Simulation summary

## SbP (space group Aem2, #39), isolated sheet, 2-layer
PBE+D3(BJ) results
remark: doubtful
ionization potential: 3.84 eV

## (11-20)-oriented Al2AsBi surface (space group P3m1, #156), 8.5 Å thick film
hybrid DFT (HSE06) results
ionization potential: 5.02 eV